DFT results

potassium copper fluoride KCuF₄ (space group Immm); r2SCAN meta-GGA; formation energy: -2.19 eV per atom
Tl4OF2 (space group I-42d); r2SCAN+rVV10; magnetic moment: 0.00 μB per atom
antifluorite lithium oxide; G0W0 from HSE06; least direct gap by G0W0 from HSE06: 9.17 eV; excess of the least direct gap over the band gap by G0W0 from HSE06: 0.53 eV
potassium plumbate (space group Cmc2₁); HSE06+D3; calculated least direct gap: 2.92 eV; density: 5.22 g/cm³; energy above competing phases: 45 meV/atom